Simulation summary

[harmonic transition-state theory on r2SCAN+rVV10//rev-vdW-DF2] formation of CO2* and H* from COOH* on the Mo/N-terminated β-Mo2N(001) slab (remark: the same calculation in rev-vdW-DF2 missed its lab check on barriers): log10 of the forward rate constant in s⁻¹ (200 °C) = 4.4, log10 of the forward rate constant in s⁻¹ (300 °C) = 5.8, log10 of the forward rate constant in s⁻¹ (400 °C) = 6.8, log10 of the backward rate constant in s⁻¹ (300 °C, per site at unit coverages) = -2.6
[r2SCAN] reduced-density amorphous InGaZnO4 (ρ = 4.75 g cm⁻³), O atom (bonded to 1 Ga and 3 Zn; 2.97 Å from the defect) at an O vacancy (charge +2; the missing O was bonded to 1 In, 1 Ga and 1 Zn; nearest metals In at 2.3 Å, Zn at 2.4 Å, Ga at 2.7 Å, Zn at 2.9 Å and Zn at 3.5 Å) (remark: such values missed their lab check; a learned potential made the glass; includes a lasting rearrangement of the glass): quadrupole coupling C_Q of ¹⁷O = -1.66 MHz, field-gradient asymmetry η = 0.25
[HSE06 ΔSCF on r2SCAN geometries] wurtzite gallium nitride (P63mc, No. 186), Ga_{i}-As_{N} complex, charge +3, atom: As with 5 Ga at 2.29 to 2.46 Å, part of the defect (remark: such values missed their lab check): core-level As 3d binding-energy shift (relative to As on Ga's site at charge +2) = -3.33 eV
[r2SCAN] 3C-SiC (space group F-43m) with 1.56% of the C atoms replaced by N (7.6×10²⁰ cm⁻³), neutral dopants in a periodic supercell, undoped r2SCAN lattice parameters, without SOC (remark: not checked against measurements): dopant scattering potential for electrons (rms matrix element times cell volume, between states 1.44 Å⁻¹ apart and 0.00 eV from the band edge) = 51 eV Å³
[HSE06 + transition-state theory with a kT/h prefactor] an O vacancy near the interface of amorphous SiO2 on amorphous InGaZnO4 (model 2), 2.3 Å into the amorphous InGaZnO4 from interface 1, total charge +2, reaction: H in the O vacancy + H on a nearby anion → the vacancy + H2 (remark: one path at one site in one model; an end point may not be fully relaxed; may include a change elsewhere in the stack; the path dips below its start; the reactants have a lower arrangement; no saddle lies above both ends; not checked against measurements): log10 of the zero-point-corrected forward rate per second (at 125 °C) = -0.1, log10 of the zero-point-corrected forward rate per second (at 400 °C) = 5.4
[r2SCAN-D4//rev-vdW-DF2] solid Zr(C16H22Si)Cl2 (C16H22Si has SMILES CC(C)(C)c1c[cH-]c([Si](C)(C)c2ccc[cH-]2)c1), ordered representation of a disordered molecular crystal, in space group P21/c, primitive cell containing 4 formula units (remark: the same calculation in rev-vdW-DF2 missed its lab check on differences between like compounds): static sublimation energy (no vibrations) = 110.8 kJ/mol, sublimation enthalpy at 298 K (estimated as the static energy minus 2RT) = 105.8 kJ/mol, D4 dispersion part of the static sublimation energy = 69.1 kJ/mol
[RPA@PBEsol//r2SCAN+rVV10] acetylacetone (enol) adsorbed on TiN(111), with a full layer of O in the places of the next N, and H on one O in three, coverage 1.08 per nm², intact (remark: not checked against measurements; an idealized termination): adsorption energy (negative if bound) = -0.90 eV
[PBE0-D3(BJ)/SMD//B3LYP-D4] aqueous cleavage of the Si-O bond of Si(OH)3-OCH3 (a cluster model of deposited SiO2) by HF, with 3 extra explicit water molecules and 1 M etchant, via an associative route (remark: this method missed its lab check): Gibbs energy of the product complex relative to the separated reactants (25 °C) = -8.5 kJ/mol